First-principles data

formula; space group; case; method; remark; result
ReNb₂S₂Se₄; P3m1; -; r²SCAN+rVV10; -; lowest optical-branch frequency at the BZ center (negative for an imaginary mode) 23.30 1/cm
L12 Ni₃Sn; Pm3̄m; +1.6% uniaxial strain along [001]; HISS; -; lowest optical-branch frequency at the BZ center (negative for an imaginary mode) 141.6 1/cm
RuPdGa2; P4/mmm; -; DFT (PBEsol); -; lowest optical-branch frequency at the BZ center (negative for an imaginary mode) 117.5 1/cm
NiTe (nickel(II) telluride); R3̄m; -1% uniaxial strain along [1-100]; rVV10; -; lowest optical-branch frequency at the BZ center (negative for an imaginary mode) 74.79 1/cm
rock-salt zirconium carbide; -; -1% uniaxial strain along [111]; CHGNet 0.3.0 (machine-learned potential); -; lowest optical-branch frequency at the BZ center (negative for an imaginary mode) 317.4 1/cm
MgGa₂PbN₄; I4̄2m; -; r2SCAN meta-GGA; -; "lowest optical-branch frequency at the BZ center (negative for an imaginary mode) 138.8 1/cm; mean phonon thermal conductivity κ_ph at a temperature of 300 K 50.48 W/m-K; lattice contribution to the thermal conductivity normal to the c axis at 300 K 51.49 W/m-K; κ_L along the c axis at 300 K 48.46 W/m-K"
ordered Sn₀.₂₅Si₀.₇₅; Cm; -; r2SCAN meta-GGA; -; lowest optical-branch frequency at the BZ center (negative for an imaginary mode) 62.04 1/cm
ZrTi₂CuO; I4/mcm; -; SevenNet-l3i5 (machine-learned potential); -; lowest optical-branch frequency at the BZ center (negative for an imaginary mode) 83.80 1/cm
Hf3S5Se; Cm; -; PET-MAD-S 1.6+D3(BJ) (machine-learned potential); -; lowest optical-branch frequency at the BZ center (negative for an imaginary mode) 52.71 1/cm
LiSnAs; P3m1; -; rev-vdW-DF2; -; lowest optical-branch frequency at the BZ center (negative for an imaginary mode) 157.0 1/cm
ZnMnF6; R-3; on the lattice of ZnIrF6; r2SCAN meta-GGA; -; lowest optical-branch frequency at the BZ center (negative for an imaginary mode) 108.0 1/cm
BaFeRhP₂; I4̄m2; -; DFT (PBEsol); -; lowest optical-branch frequency at the BZ center (negative for an imaginary mode) 90.00 1/cm
ordered Zn₂Se₀.₅S₀.₅Po; I4̄; +3% uniaxial strain along [110], other dimensions held; DFT (PBEsol); -; lowest optical-branch frequency at the BZ center (negative for an imaginary mode) 50.20 1/cm
Sn₃O₄ (tritin tetroxide); P2₁/c; +2% uniaxial strain along [001]; r²SCAN+rVV10; -; lowest optical-branch frequency at the BZ center (negative for an imaginary mode) 78.48 1/cm
CuZnAs; P6₃mc; +2.4% biaxial strain in the (11-20) plane; HSE06 hybrid DFT; -; lowest optical-branch frequency at the BZ center (negative for an imaginary mode) 40.45 1/cm
BiSb3STe5; Pm; +2.4% uniaxial strain along [001]; rVV10; doubtful: differences from other cells or methods may come from unequal k-meshes, smearings or other settings; lowest optical-branch frequency at the BZ center (negative for an imaginary mode) 30.48 1/cm
TaTi₂W₃; P4/mmm; -; MACE-MPA-0 (machine-learned potential); -; lowest optical-branch frequency at the BZ center (negative for an imaginary mode) 67.07 1/cm
YGe₃; Cmcm; +2% uniaxial strain along [010], other dimensions held; CHGNet 0.3.0 (machine-learned potential); -; lowest optical-branch frequency at the BZ center (negative for an imaginary mode) -43.61 1/cm
Mg₃MoP₄; Pmn2₁; -; DFT (PBEsol); -; lowest optical-branch frequency at the BZ center (negative for an imaginary mode) 45.21 1/cm
ScCo₃Al₂; P4/mmm; -; HSE06 hybrid DFT; -; lowest optical-branch frequency at the BZ center (negative for an imaginary mode) 158.8 1/cm
Ag₂BiGaO₄; P3̄m1; -; r2SCAN meta-GGA; doubtful; lowest optical-branch frequency at the BZ center (negative for an imaginary mode) 21.85 1/cm
Ca₃SeC₃; Cmmm; -; r2SCAN meta-GGA; -; lowest optical-branch frequency at the BZ center (negative for an imaginary mode) 60.32 1/cm
SrMg₂Si₂O₇; Imm2; -; MACE-MPA-0 (machine-learned potential); -; lowest optical-branch frequency at the BZ center (negative for an imaginary mode) -45.42 1/cm
SrAg2Zn; R3m; -; MACE-MPA-0 (machine-learned potential); -; lowest optical-branch frequency at the BZ center (negative for an imaginary mode) 51.90 1/cm